Computed values

Q: What does HSE06+D3(BJ) give for SeOF2 (Pca21, #29) (remark: without LO-TO splitting)?
A: The top zone-centre optical mode is 988 cm⁻¹.

Task: estimate the rev-vdW-DF2 result for AuAlS2 (Pccm, #49) (remark: without LO-TO splitting).
Answer: top zone-centre optical mode 496 cm⁻¹

Q: What does r2SCAN meta-GGA give for CoPt2Pd2 (I4mm) (remark: without LO-TO splitting)?
A: The top zone-centre optical mode is 243 cm⁻¹.

Q: What does HSE06 hybrid DFT give for TiPtCuIn (F-43m, #216) (at the lattice parameters of TiNiCuIn) (remark: without LO-TO splitting)?
A: The top zone-centre optical mode is 253 cm⁻¹.

In the lab, unstrained PtO2 (α, P-3m1) shows a highest zone-centre phonon of 560 cm⁻¹ (Eg, highest of Raman-active modes only, Raman scattering).
Q: What does HSE06+D3 give for PtO2 (P-3m1, #164) (at the lattice parameters of NiO2) (remark: without LO-TO splitting)?
A: The top zone-centre optical mode is 667 cm⁻¹.

Q: What does GGA-PBEsol give for Sr2ScWS3O3 (Cm, #8) (remark: without LO-TO splitting)?
A: The top zone-centre optical mode is 741 cm⁻¹.

Q: What does r2SCAN meta-GGA give for MnAu5 (P-62m, #189) (+2.25% [0001]/[1-100] shear strain) (remark: without LO-TO splitting)?
A: The top zone-centre optical mode is 161 cm⁻¹.

Task: estimate the r2SCAN meta-GGA result for SnPbAuI7 (P1, #1) (remark: without LO-TO splitting).
Answer: top zone-centre optical mode 186 cm⁻¹

Q: What does PET-OMAD-S+D3(BJ) (machine-learned potential) give for BeZn3S4 (P3m1) (remark: without LO-TO splitting)?
A: The top zone-centre optical mode is 601 cm⁻¹.

Q: What does GGA-PBEsol give for TaNbWMo (I4/mmm, #139) ((001) in-plane biaxial strain of -1.5%, no out-of-plane cell relaxation) (remark: without LO-TO splitting)?
A: The top zone-centre optical mode is 262 cm⁻¹.

Task: estimate the HSE06 hybrid DFT result for CaB2ZrS3O3 (P1, #1) (remark: without LO-TO splitting).
Answer: top zone-centre optical mode 1290 cm⁻¹

Q: What does r2SCAN meta-GGA give for In7Sn2 (P-31m, #162) ((11-20) plane strained biaxially by +1.6%) (remark: without LO-TO splitting)?
A: The top zone-centre optical mode is 91 cm⁻¹.